First-principles data

- MgNi3Rh3P4(20-21) surface (P-6m2, hexagonal), spin polarization neglected: r²SCAN γ_surf 1.26 J/m^2